First-principles data

K<sub>2</sub>LiMnF<sub>6</sub> [No. 139] by PBE+U => net magnetization 0.00 Bohr magnetons per atom